BEEF-vdW run on RhAs3 (Im-3) finished: theoretical electronic band gap = 0.00 eV
r2SCAN0 run on InCsTe2 (No. 15), on the r2SCAN+rVV10 structure finished: theoretical electronic band gap = 3.22 eV; vs measured: InCsTe2 (I4/mcm): band gap 2.16 eV